Calculated properties

When vanadium replacing Zn in ZnO (zinc monoxide) (net charge: +1, number of unpaired electrons: 2) is calculated with DFT-r2SCAN, the V displacement from the ideal lattice site is 0.04 Å.